DFT results

formula	symmetry	theory	result
orthorhombic FePbCs<sub>2</sub>Cl<sub>6</sub>	Immm	r2SCAN+U+rVV10	nearest neighbours (Fe–Cl) 2.47 Å; nearest neighbours (Pb–Cl) 2.82 Å; nearest neighbours (Cs–Cl) 3.73 Å
hexagonal GaMnTaC	P6<sub>3</sub>mc	r2SCAN	states at the Fermi level per eV per atom of its element (Ta 5d) 0.27; states at the Fermi level per eV per atom of its element (Mn 3d) 0.36; states at the Fermi level per eV per atom of its element (Ga 4s) 0.011; states at the Fermi level per eV per atom of its element (Ga 4p) 0.11; states at the Fermi level per eV per atom of its element (C 2p) 0.058
tetragonal NiCoYB<sub>2</sub>	I-4m2	r2SCAN	electrons per atom (filled shells, Y 4d) 2.0; band centre from the Fermi level (filled shells, Y 4d) -3.48 eV; electrons per atom (filled shells, Co 3d) 7.8; band centre from the Fermi level (filled shells, Co 3d) -2.58 eV; electrons per atom (filled shells, Ni 3d) 8.7; band centre from the Fermi level (filled shells, Ni 3d) -3.29 eV
monoclinic Pb<sub>9</sub>Rb<sub>4</sub>	P2<sub>1</sub>/m	r2SCAN	hole mass (along b) 0.31 m_e; hole mass (at 19° from the normal to the ab plane) 0.40 m_e; hole mass (at 19° from a) 11 m_e
monoclinic Pd<sub>2</sub>Pa<sub>3</sub>Si<sub>4</sub>	C2/m	r2SCAN	states at Fermi level with spin-orbit coupling 0.94 per eV per atom
cubic Ir<sub>7</sub>Er<sub>4</sub>Ge<sub>6</sub>	Im-3m	r2SCAN	electrons per atom (filled shells, Ge 4p) 2.9; band centre from the Fermi level (filled shells, Ge 4p) -3.84 eV
cubic AlFr<sub>3</sub>H<sub>6</sub>	Fm-3m	r2SCAN	mean Bader charge (Fr) 0.80 e; mean Bader charge (Al) 2.33 e; mean Bader charge (H) -0.79 e
monoclinic InNa<sub>5</sub>S<sub>4</sub>	P2<sub>1</sub>/m	r2SCAN	electron effective mass 0.32 electron masses